compound; case; theory; remark; result
wurtzite aluminum nitride; Li_Al-V_N, charge +2, spin 1/2, about Cs symmetry, nucleus: Al with 4 N at 1.87 to 1.88 Å, 1.88 Å from the atom with the most spin; PBEsol on HSE06 geometries; -; "e²qQ/h of ²⁷Al -1.91 MHz; ∫(ρ↑ − ρ↓) dV over the atom's Voronoi cell 0.003 electrons"
θ-alumina; F_O-N_O, charge -1, spin 1/2, on the O site with 3 Al at a mean 1.83 Å and the O site with 4 Al at a mean 1.93 Å, about C1 symmetry, nucleus: Al with 6 O at 1.78 to 2.04 Å, 3.23 Å from the atom with the most spin; hybrid DFT (HSE06); this charge is never the stable one; "e²qQ/h of ²⁷Al -8.70 MHz; asymmetry parameter η 0.50; ∫(ρ↑ − ρ↓) dV over the atom's Voronoi cell 0.014 electrons; PAW-sphere s spin population of the atom 0.008 electrons; p contribution to the site's PAW-sphere spin magnetisation 0.006 electrons; d-projected spin magnetization within the atom's PAW sphere 0.002 electrons"